First-principles data

formula & symmetry & theory & result \\
\hline
CoYC2 & #38 & r²SCAN & plasma energy ħω_p along a 2.3 eV; ħω_p,b 1.9 eV; plasma energy along the c axis 2.1 eV \\
Nb2CaO4 & #57 & r²SCAN & avg. on-site spring constant k of Ca 136 N/m; avg. on-site spring constant k of Nb 533 N/m; avg. on-site spring constant k of O 215 N/m \\